Simulation summary

interstitial H in non-crystalline Sn-Zn oxide of metal ratio Sn:Zn = 1:2, averaged over samples, Fermi level at E_C, chemical potential from ½H₂ by HSE (remark: a learned potential made the glass; the activation energy is too high, to judge by measurements on In-Ga-Zn oxides) => E_form,min + E_mig (long-range), charge +1 0.15 eV